First-principles data

Calculations on a free-standing (001) slab of monoclinic (P21/c) ZrO2 with 4 cation layers (bare) with one-shot HSE06 on r2SCAN+rVV10 orbitals and geometries (remark: not checked against measurements; the k-mesh can miss a band edge) yield a depth of the bulk conduction band minimum below the mean vacuum level of the two faces of 3.06 eV.